Calculated properties

Q: What does HSE06 ΔSCF on r²SCAN geometries give for an O atom (neighbours In at 2.04 Å (which has 6 O), In at 2.06 Å (5 O), In at 2.07 Å (3 O); 3.63 Å from the defect) at an O vacancy (charge 0; the missing O was bonded to 4 In; nearest metals In at 1.8 Å, In at 2.2 Å, In at 2.3 Å, In at 2.4 Å and Ga at 3.6 Å) in amorphous indium-gallium oxide (3:1 In:Ga) (remark: not checked against measurements; a learned potential made the glass)?
A: The core-level O 1s binding-energy shift (relative to its element's mean in the defect-free film) is -0.57 eV.